r2SCAN predicts that the CaIn2Ni2 (3 1 0) surface (C2/m) (without spin polarization) has a vacuum work function of 3.92 eV.